DFT results

We ran r²SCAN+rVV10 on BaCaMgTe3 in Cmcm (remark: elastically unstable) and found that its elastic tensor component C44 is -2.0 GPa, its elastic tensor component C55 is 22.6 GPa and its elastic tensor component C66 is 28.8 GPa.
When GaInS2Te2Zn in P1 is calculated with r²SCAN+rVV10, the average volume per atom is 27 Å³ per atom.
When rock-salt lanthanum arsenide in Fm-3m is calculated with r²SCAN+rVV10, the B0 is 72 GPa. When it is measured, the bulk modulus is 92 GPa.
When LiMnSb in P4/nmm is calculated with r²SCAN shifted to the HSE06 gap, the long-wavelength limit of the optical refractive index n∞ is 3.02, the high-frequency dielectric constant ε∞ is 9.14, the real part of the complex refractive index at 589 nm is 3.83, the zero-frequency electronic birefringence Δn(0) is 0.138, the optical birefringence at 589 nm is 0.316 and the threshold energy for direct absorption of 1 per micrometer is 1.89 eV.
When o'-diphosphorus pentoxide in Pnma is calculated with HSE06 hybrid DFT, the calculated smallest direct band-gap energy Eg,dir is 7.44 eV and the calculated band gap with SOC is 7.44 eV. Experiment gives P2O5 (amorphous) an optical gap of 8.6 eV (UV absorption edge).
When GeI2TbTm in P3m1 is calculated with r²SCAN+rVV10, the in-plane (ab) hole effective mass is 0.61 mₑ and the c-axis hole mass mh,c is 8.8 mₑ.
When La2Mg3Rh2 in C2/m is calculated with r2SCAN meta-GGA (remark: metallic, and in good metals electrons carry most of the heat), the ratio of bulk to shear moduli (K/G) is 2.90, the longitudinal sound velocity is 3.95 km/s, the shear-wave speed cs is 1.92 km/s, the vm is 2.16 km/s, the θD is 226 K and the lower limit of lattice thermal conductivity is 0.54 W m-1 K-1.
When BeBr4KTl in P21/m is calculated with r²SCAN+rVV10, the average volume per atom is 30 Å³ per atom.
When Ca3Ag2Sn4 in C2/m is calculated with r2SCAN meta-GGA, the worst-axis ρ0λ is 59.8 ×10⁻¹⁶ Ω m².
We ran r2SCAN meta-GGA on Lu6WO12 in R-3 and found that its average Bader volume of Lu is 11.8 Å^3, its average Bader volume of W is 8.7 Å^3 and its average Bader volume of O is 13.6 Å^3.
When C13H21NO2S2 in P21 is calculated with r²SCAN+rVV10, the avg. Bader charge (C) is 0.03 e, the avg. Bader charge (H) is 0.08 e, the avg. Bader charge (O) is -1.28 e, the avg. Bader charge (N) is -1.41 e and the avg. Bader charge (S) is 0.99 e.
We ran r2SCAN meta-GGA on Al12CaIr6 in R-3m and found that its reflectance (λ = 450 nm) is 41 %, its reflectance (λ = 550 nm) is 42 %, its reflectance (λ = 633 nm) is 37 % and its reflectance (λ = 650 nm) is 36 %.
We ran r2SCAN meta-GGA on AsO2Sc2 in I4/mmm and found that its spectral width of the hyperbolic regime is 1.84 eV and its mean imaginary dielectric constant ε₂ due to interband transitions at wavelengths of 800 to 2500 nm is 0.92.
When Sr2AgCuSe2F2 in P-4m2 is calculated with r2SCAN meta-GGA, the E_above_hull is 29 meV/atom, the cohesive energy (E_coh) is 4.38 eV per atom and the density is 5.86 g/cm^3.
We ran r²SCAN+U on GdFeTeO6 in P-31c and found that its magnitude of the spin contribution to the gadolinium magnetic moment in the presence of SOC is 6.85 μ_B and its magnitude of the spin contribution to the iron magnetic moment in the presence of SOC is 4.02 μ_B.
We ran r2SCAN meta-GGA on Ca2Cu4As3P in P-4m2 and found that its reflectance (λ = 450 nm) is 39 %, its reflectance (λ = 550 nm) is 35 %, its reflectance (λ = 633 nm) is 33 % and its reflectance (λ = 650 nm) is 36 %.